Q: What does HSE06-D3(BJ)//r2SCAN+rVV10 with a ωB97M-V cluster correction give for the etch step (*O)2Si(OH)2 + H2O(g) + H2O(g) → (*O)Si(OH)3 + *OH + H2O(g) (H2O breaking the Si-O back bond, with a second H2O as the proton's relay) on SiO2(0001) (α-quartz, 9.7 geminal SiOH/nm²) (A_cell = 1.44 nm²) (remark: not checked against measurements)?
A: The combined adsorption energy E_ads of both molecules in the pre-reaction complex (negative if favourable) is -1.05 eV, the reaction energy from separated reactants to separated products is 0.93 eV and the final-state energy relative to the separated reactants (products still adsorbed) is 0.34 eV.